Simulation summary

LAK gives Zr8FeNi3 (space group P422) (remark: doubtful: it includes the strain energy of another functional's geometry) a formation enthalpy of -0.08 eV atom⁻¹.

SevenNet-0 (machine-learned potential) predicts that LuZrF6 (space group Fm-3m) has a formation enthalpy of -3.65 eV atom⁻¹.

DFT (PBEsol) gives K2CdTe2 (space group Ibam) a formation enthalpy of -0.83 eV atom⁻¹.

DFT (r2SCAN) gives ZrNb2AlC2 (space group P63/mmc) a formation enthalpy of -0.78 eV atom⁻¹.

DFT (PBEsol) gives Ba2Y2O5 (space group C2/m) a formation enthalpy of -3.16 eV atom⁻¹.

PET-OMat-S (machine-learned potential) gives AgCu (space group Pm-3m) a formation enthalpy of 0.11 eV atom⁻¹.

DFT (LDA) gives LaSeBr (space group P4/nmm) a formation enthalpy of -2.13 eV atom⁻¹.

DFT (PBEsol) predicts that InVO4 (space group Cmcm) has a formation enthalpy of -2.12 eV atom⁻¹.

hybrid DFT (HSE06) predicts that SnSi5 (space group P3m1) has a formation enthalpy of 0.11 eV atom⁻¹.

OFR2 predicts that AlSiSe (space group R-3m) (remark: doubtful: it includes the strain energy of another functional's geometry) has a formation enthalpy of -0.53 eV atom⁻¹.

DFT (LDA) gives Li2SnGeS4 (space group I-42m) a formation enthalpy of -0.87 eV atom⁻¹.

rSCAN predicts that NaAlS2 (space group P-3m1) has a formation enthalpy of -1.39 eV atom⁻¹.

DFT (r2SCAN) predicts that Pt2Pb3Se2Te3 (space group R3m) has a formation enthalpy of -0.34 eV atom⁻¹.

PET-MAD-S 1.6 (machine-learned potential) gives Pb4SnS4Se (space group R-3m) a formation enthalpy of -0.64 eV atom⁻¹.

DFT (PBEsol) predicts that Ni2CuSn (space group I4/mmm) has a formation enthalpy of -0.17 eV atom⁻¹.

PET-OMAD-S (machine-learned potential) gives Ag3Te2 (space group P-3m1) a formation enthalpy of 0.03 eV atom⁻¹.

PET-OMat-S (machine-learned potential) gives Ir2CoAl3 (space group P4/mmm) a formation enthalpy of -0.84 eV atom⁻¹.

optPBE-vdW predicts that Mo2Ru3Ag2Rh (space group Amm2) has a formation enthalpy of 0.25 eV atom⁻¹.

DFT (r2SCAN) gives rocksalt RaSe a formation enthalpy of -2.25 eV atom⁻¹.

DFT (PBEsol) predicts that Ag4In3GaO8 (space group P-3m1) has a formation enthalpy of -1.10 eV atom⁻¹.

PET-MAD-S 1.6 (machine-learned potential) predicts that In5GaSb6 (space group P-4m2) has a formation enthalpy of -0.23 eV atom⁻¹.

DFT (r2SCAN) predicts that LiLu2RuO6 (space group P2_1/c) has a formation enthalpy of -2.70 eV atom⁻¹.

r2SCAN+SOC predicts that La2Ag2SiZn (space group P3m1) (remark: doubtful: it includes the strain energy of another functional's geometry) has a formation enthalpy of -0.44 eV atom⁻¹.

MS1 predicts that Sc2Rh4Cu2B (space group I4/mmm) (remark: doubtful: it includes the strain energy of another functional's geometry) has a formation enthalpy of -0.70 eV atom⁻¹.